Substitutional Pb on the In site in InLiSi2O6 pyroxene (1 in 4) was studied in r2SCAN+rVV10, where its ΔE_sub equals 3.11 eV.
Within vdW-DF2, substitutional Au on the Rh site in In5RhCe (P4/mmm) (1 in 4) (remark: doubtful: it includes the strain energy of another functional's geometry) is found to have a ΔE_sub of 0.71 eV.